Calculated properties

HSE06 gives As on Si's site next to interstitial O in 4H-SiC (P63mc) (in its lowest form at each charge) (remark: not checked against measurements) a minimum principal component of the elastic dipole tensor, charge state -1, Fermi level at the valence band maximum (positive for expansion) of 13.5 eV, an intermediate principal value of the elastic dipole tensor (positive = expansive) for charge state -1, Fermi level at the VBM of 14.9 eV and a largest principal elastic dipole component, q = -1, Fermi level referenced to and set at the VBM (positive sign for lattice dilation) of 21.2 eV. r2SCAN gives an O atom (bonded to 3 In at 2.07 to 2.19 Å) in amorphous In-Ga-Zn oxide (In:Ga:Zn = 2:1:1) (defect-free, quenched sample 4) (remark: such values missed their lab check; a learned potential made the glass) a C_Q (e²qQ/h) of ¹⁷O of 4.04 MHz and an electric-field-gradient (EFG) asymmetry η of 0.12. r2SCAN+rVV10 gives a freestanding MgO thin film with (100) surfaces and 8 cation layers derived from the Fm-3m rocksalt structure (2×2 lateral supercell (A = 35 Å²), top and bottom surfaces each carrying 1 H$_2$O) (remark: not checked against measurements) an average Bader charge on the cations of cation plane 1, counting inwards from the surface (mean of the two sides) of 1.68 e, an average Bader charge on the cations of cation plane 2, counting inwards from the surface (mean of the two sides) of 1.67 e, an average Bader charge on the cations of cation plane 3, counting inwards from the surface (mean of the two sides) of 1.67 e and an average Bader charge on the cations of cation plane 4, counting inwards from the surface (mean of the two sides) of 1.67 e. r2SCAN gives an O atom (bonded to 1 Ga and 2 Zn; to 1 In, 1 Ga and 2 Zn without the defect; 2.65 Å from the defect) at interstitial H (charge -1; as a hydroxyl; nearest metals Zn at 2.4 Å, Zn at 2.4 Å, Zn at 2.6 Å, Zn at 2.7 Å and In at 2.7 Å) in amorphous In-Ga-Zn oxide (In:Ga:Zn = 1:3:6) (remark: not checked against measurements; a learned potential made the glass; it may ionize in a larger cell; metals trap two of the electrons, and in HSE06 such forms are almost never as stable as charge +1; without the cell's charged background, about 0.2 eV higher per unit of positive charge; with the core hole its sign may differ) an initial-state O 1s core-level binding energy shift relative to the O average in the defect-free film of -0.27 eV and an initial-state O 1s core-level shift (CLS) from the same atom's binding energy in the pristine structure of -0.30 eV. HSE06 ΔSCF on r2SCAN geometries predicts that an O atom (neighbours Ga at 1.91 Å (which has 3 O), Zn at 1.93 Å (4 O), Zn at 2.02 Å (3 O), Zn at 2.09 Å (4 O); 2.68 Å from the defect) at an O vacancy holding one H (charge -1; as H on metal; the missing O was bonded to 1 In, 1 Ga and 1 Zn; nearest metals In at 1.5 Å, Ga at 1.7 Å, Zn at 1.9 Å, Zn at 3.4 Å and Zn at 3.4 Å) in low-density amorphous structure of InGaZnO$_4$ at 5.24 grams per cubic centimetre (remark: not checked against measurements; a learned potential made the glass; metals trap two of the electrons, and in HSE06 such forms are almost never as stable as charge +1; without the cell's charged background, about 0.2 eV higher per unit of positive charge) has an O 1s chemical shift in binding energy, referenced to the average of all O sites in the defect-free film of 0.01 eV. B2GP-PLYP-D3(BJ)//ωB97X-D3(BJ) predicts that the gas-phase dissociative ionization e⁻ + ZnH(OSiMe3) → Zn(OSiMe3) + H⁺ + 2 e⁻ (remark: not checked against measurements) has a thermochemical threshold at 0 K of 16.98 eV. LAK + defect scattering theory gives Hf$_\text{Ag}$ in silver (Fm-3m) a specific residual resistivity (dilute limit) of 10.2 μΩ cm per at.%. scalar-relativistic r2SCAN predicts that the isolated neutral Ga–Cd diatomic system (spin-polarized (unrestricted), lowest state found) has a net unpaired electron count at an internuclear distance of 0.3 Å of 1, a net unpaired electron count at an internuclear distance of 0.35 Å of 1, a net unpaired electron count at an internuclear distance of 0.4 Å of 1, a net unpaired electron count at an internuclear distance of 0.45 Å of 1, a net unpaired electron count at an internuclear distance of 0.5 Å of 1 and a net unpaired electron count at an internuclear distance of 0.6 Å of 1. rev-vdW-DF2 predicts that MoOCl2 adsorbed on Mo(110) precovered with 6.2 O per nm² (1.12 nm² cell) (remark: this method missed its lab check on clean surfaces; the layer rearranges into a higher form than its reference, and a lower one may exist; an adsorbed state may be short-lived) has an adsorbate binding energy (negative = attractive) of -3.93 eV and a change in adsorbate binding energy from the clean surface (positive = weakened, negative = strengthened) of 1.15 eV. r2SCAN+rVV10 gives the etch step (*O)Si(CH3)3 + HF(g) → (*O)SiF(CH3)2 + CH4(g) (HF replacing CH3) on TMS-capped α-cristobalite SiO$_2$(101) (2.4 OTMS/nm², 2.4 OH/nm²) (1.63 nm² slab cell) (remark: not checked against measurements; a better way to the gas may need less) an energy to desorb the gaseous product of 0.17 eV. r2SCAN ΔSCF predicts that the Zr$_\text{Hf}$–H$_\text{i}$ center in m-hafnium oxide (charge -1, atom: Hf with 1 H at 2.00 Å and 7 O at 2.05 to 2.30 Å, 2.0 Å from the defect) (remark: such values missed their lab check, which had only other elements; the frozen core may make Hf's shifts 10 to 20% too large) has a Hf 4f XPS chemical shift relative to the defect-free host of -0.52 eV, an initial-state component of the hafnium 4f XPS chemical shift, referenced to the defect-free host of -0.36 eV and a screening contribution to the Hf 4f binding-energy shift with respect to the pristine crystal of -0.16 eV. PBE0-D3(BJ)/SMD//B3LYP-D4 predicts that HF$_2$⁻-induced splitting of the Si–O bond in the borosilicate glass model SiF$_3$-OB(OH)$_2$ under aqueous conditions (3 additional explicit waters, etchant concentration 1 mol/L, associative mechanism, alternative to the lowest-energy path located) (remark: this method missed its lab check; rough, as a constrained structure stands in for a saddle) has a Gibbs free energy barrier at 25 °C (largest rise from the reactants or any preceding minimum) of 25.5 kJ/mol. ωB97X-D3(BJ) predicts that gaseous nBu (name: butyl radical) has an algebraically smallest Hirshfeld charge of an individual CH$_2$ moiety of -0.01 e, a highest sum of Hirshfeld atomic charges within one CH$_2$ group of 0.01 e, a sum of Hirshfeld atomic charges in the CH$_3$ group of 0.00 e, a lowest CH$_2$ group spin population (Hirshfeld) of 0.01, a highest CH$_2$ group spin population (Hirshfeld) of 0.85 and a Hirshfeld spin population of the CH$_3$ fragment of 0.00. r2SCAN ΔSCF predicts that Ta$_\text{Ga}$ in monoclinic gallium oxide (charge +2, on the Ga site with 6 O at 1.94 to 2.07 Å, atom: Ga with 6 O at 1.90 to 2.18 Å, 3.1 Å from the defect) (remark: such values missed their lab check, which had only other elements) has a Ga 2p BE shift referenced to the same crystallographic site in the pristine host of 0.96 eV, a Ga 2p BE shift referenced to the mean over Ga sites in the pristine host of 0.92 eV, an initial-state contribution to the Ga 2p core-level shift relative to the same site in the perfect crystal of 1.00 eV and a screening contribution to the Ga 2p binding-energy shift with respect to the corresponding site in the pristine crystal of -0.04 eV. r2SCAN+rVV10 gives a substrate-free ZrO$_2$ film 8 cation layers thick, cut parallel to the (112) plane of the tetragonal P42/nmc crystal (ε$_∥$ = -1.5% (biaxial), both faces clean, (hkl) in the 3.6 × 3.6 × 5.2 Å setting) (remark: not checked against measurements) a CN_eff (cation layer 1 from the surface, two-face average) of 5.3, a CN_eff (cation layer 2 from the surface, two-face average) of 6.2, a CN_eff (cation layer 3 from the surface, two-face average) of 7.1 and a CN_eff (cation layer 4 from the surface, two-face average) of 6.6. r2SCAN+rVV10//rev-vdW-DF2 predicts that CH$_3$NHC(ads) → CH$_3$NC(ads) + H(ads) on the Ru(0001) surface (remark: not checked against measurements) has a ΔE$_{rxn}$ (species adsorbed separately) of 0.13 eV.